First-principles data

r2SCAN meta-GGA run on Cl substituting for Ru at the Σ7 (321)[-111] symmetric tilt grain boundary in CsCl-type RuAl, substituting for Ru 1.0 Å from the boundary plane, one solute atom per 1.00 nm² (remark: not checked against measurements; the solute relaxes over 1 Å off that site) finished: segregation energy from a substitutional site in bulk RuAl (negative if bound) = -1.30 eV
r2SCAN meta-GGA run on Ru substituting for Al at the metastable form of the coincidence interface of RuAl(110) with O-terminated α-quartz SiO2(0001), one antisite atom per 1.26 nm², matched at 10:6 surface cells, rotated by 0°, SiO2 strained by 1.1% and -1% (remark: not checked against measurements; an idealized interface, with no sites tried inside the SiO2; the partner has distorted; the clean interface may be only metastable; the host has moments that may be an artifact; the interface was relaxed in a higher electronic state) finished: segregation energy from a substitutional site in bulk RuAl (negative if bound) (most stable site) = -0.33 eV